Simulation summary

1. TMS-capped α-cristobalite SiO2(101) with 2.4 nm⁻² OSi(CH3)3 and 2.4 nm⁻² OH, one impact of a neutral 50 eV Ar atom, incident along the normal, on a line that passes 1.79 Å from H 0.4 Å above the top and 1.19 Å from H 0.1 Å below the top, slab at 0 K, depths below the host's highest atom, negative above it: r2SCAN molecular dynamics (remark: one trajectory, not a mean) change in potential energy ΔU at t = 0.8 fs -0.02 eV, change in potential energy ΔU at t = 5 fs 0.08 eV, change in potential energy ΔU at t = 9.2 fs 0.60 eV, change in potential energy ΔU at t = 13.4 fs 2.05 eV, change in potential energy ΔU at t = 17.7 fs 3.49 eV, change in potential energy ΔU at t = 22 fs 3.47 eV
2. O vacancy with two H inside, in amorphous GaZnO (cation ratio Ga:Zn = 1:5), averaged over sites: HISS (remark: a learned potential made the glass; not checked against measurements) lowest elementary-step migration energy of metal-bound H to another metal, charge 0 0.88 eV, lowest energy barrier for converting two metal-bonded hydrogen atoms into one metal-bonded hydrogen and a hydroxyl group in a single hop (charge state 0) 2.02 eV, lowest energy barrier for two metal-bonded hydrogen atoms to combine into H2 in a single hop (charge state 0) 2.42 eV
3. bare p(2x2) Si(100) slab with buckled Si–Si dimers, band of the C-C stretch of CH3 bonded to C (mixed with the rock of CH3 bonded to C; the highest in wavenumber of 3 such; 3 modes per cell) at the reacting site after the step Hf(NEtMe)4 → Hf(NEtMe)3* + NEtMe*, lateral cell size 1.2 nm²: PBEsol (remark: the product may have lower forms) bond length averaged over the stretching bonds 1.519 angstrom
4. N adatom on acetylacetonate-covered Ru(0001) (2.5 ligands nm⁻²), 1.59 nm² cell, acac: acetylacetonate: rev-vdW-DF2 (remark: this method missed its lab check on clean surfaces; the clean surface's cell may differ in width) adsorption energy difference from the bare surface (positive if weaker) 0.16 eV
5. the reaction hfac* + NH3* → Hhfac* + NH2* on Ir(100), Hhfac: hexafluoroacetylacetone (enol), hfac: hexafluoroacetylacetonate: r2SCAN+rVV10//rev-vdW-DF2 (remark: the same calculation in rev-vdW-DF2 missed its lab check; a lower minimum lies just before the saddle) E_act vs. separately adsorbed reactants 0.93 eV
6. clean Cu(110) surface, Cl atom (in ClMoO2; bonded to Mo, and to Cu of the surface) of the adsorbed product of the step MoO2Cl2 → MoO2Cl* + Cl*, θ = 0.93 nm⁻²: r2SCAN+rVV10 (remark: not fully relaxed in its magnetic state; the product may have lower forms) Cl–Mo bond length 2.37 angstrom, bond length between adsorbate Cl and surface Cu 2.36 angstrom, vertical position with respect to the top non-H surface atom prior to adsorption 2.2 angstrom
7. ordered PbZr0.5Ti0.5O3 (space group #160), tantalum interstitial: HSE06 (remark: the guest may have taken a host atom's site; this charge state isn't settled) nearest-neighbour Ta–O distance, charge state +1 1.91 angstrom
8. clean NiSi(010) (Pnma setting, b the shortest axis), C atom (bonded to 3 H and C; 3.8 Å above the adsorbate-free surface's top heavy atom; one of 2 alike) of intact adsorbed SiH2(NEt2)2, θ = 0.44 nm⁻²: RPBE ΔSCF on r2SCAN+rVV10 geometries (remark: not checked against measurements; the thin slab distorts; the surface is metastable, as it has a lower form) core-level C 1s binding-energy shift (relative to C bonded to 3 H and C in gaseous SiH2(NEt2)2, after adding the adsorbate-free surface's work function) -0.72 eV
9. 4H-SiC (space group P63mc), interstitial W, 4H polytype, charge +4, atom: C with 1 W at 1.87 Å and 3 Si at 1.89 to 2.06 Å, 1.9 Å from the defect: HSE06 ΔSCF on r2SCAN geometries (remark: such values missed their lab check) C 1s core-level shift relative to the same site in the perfect crystal 2.93 eV, ΔEB(C 1s) relative to the perfect-crystal C site average 2.90 eV
10. reaction 1/2 [ScI3]2(g) + 6 SiH2I2(g) → ScSi(s) + 5 SiHI3(g) + 7/2 H2(g): rev-vdW-DF2 (remark: this method missed its lab check, putting depositions too far uphill) ΔE_elec of reaction 0.95 eV, ΔG at 200 °C with each gas at 1 bar 0.10 eV, ΔG at 300 °C with each gas at 1 bar -0.05 eV, ΔG at 400 °C with each gas at 1 bar -0.22 eV
11. HfZrO4 (space group Pc), Rh on Hf's site, net spin 0 μB at charge -3 and 1 μB at charge -4, in a metastable form at charge -3: HISS (remark: it has rearranged away from the named sites; a lower electronic state was found; one charge is never the lowest (negative U); such values missed their lab check) structural relaxation energy of the q = -3 state from the atomic positions of the q = -4 state 1.61 eV, Huang–Rhys factor for lattice relaxation after the charge-state change -4 → -3, evaluated in charge state -3 46, energy of the effective phonon mode at charge -3, 1D configuration coordinate for the -3/-4 transition 31 meV, structural relaxation energy of the q = -4 state from the atomic positions of the q = -3 state 1.59 eV, Huang–Rhys factor for lattice relaxation after the charge-state change -3 → -4, evaluated in charge state -4 59, energy of the effective phonon mode at charge -4, 1D configuration coordinate for the -3/-4 transition 24 meV
12. monoclinic ZrO2 (space group P21/c), Hf on Zr's site next to Si on Zr's site, charge -1, C1 symmetry, atom: the defect's Si, with 3 O as neighbours: r2SCAN Einstein frequency along the stiffest axis (all other atoms fixed) 576 cm⁻¹, Einstein-oscillator wavenumber ν̃_E for one atom vibrating along its second-stiffest axis in an otherwise rigid lattice 500 cm⁻¹, single-atom vibrational frequency in the softest direction with all other atoms frozen 447 cm⁻¹